compound, space group, system, functional, remark, conduction-band effective mass [m_e]
Sn3S5Se, P3m1, -, GLLB-SC, -, 0.40
ordered Sn3Mg0.5Zn0.5O4, -, sheet, WC, -, 0.53
ordered CsPbCl1.5I1.5, Pmm2, -, PBE, -, 0.27
BaPbSn2O6, P4/mmm, [001] axis strained uniaxially by +1%, WC, -, 0.19
CdPTe3, R-3, -, rev-vdW-DF2, -, 0.15
Rb2CaH4, I4/mmm, ε_biax = -3% in the (110) plane, rVV10, -, 0.75
Mg4TiSiO8, F-43m, -, SCAN, doubtful, 3.88
PbCd4Se5, Imm2, ε_biax = -0.75% in the (010) plane, WC, -, 0.66
ordered Y3Sc0.5In0.5N4, P2/m, -, optB88-vdW, -, 0.24
ordered AlSe0.75S0.25, P3m1, -, PBE+D3(BJ), -, 0.48
W2MoO9, P-3m1, ε_biax = +2.4% in the (11-20) plane, r2SCAN, doubtful, 0.24
ScCu2GaO4, P-3m1, ε_biax = -1.5% in the (0001) plane, PBEsol+U, -, 0.43